Simulation summary

Q: What does PBEsol+DMFT give for Ir7Ni (Fm-3m) (under uniaxial strain of -1.5% in the [110] direction)?
A: The largest long-lived d-shell local moment in the paramagnetic state is 0.318 Bohr magnetons, the highest instantaneous on-site magnetic moment of the d electrons is 1.036 Bohr magnetons and the ratio of the quasiparticle effective mass to the band mass is 1.189.

Task: estimate the HSE06 result for Ag3Ga2InSeS5 (P1).
Answer: theoretical minimum direct band gap 1.883 eV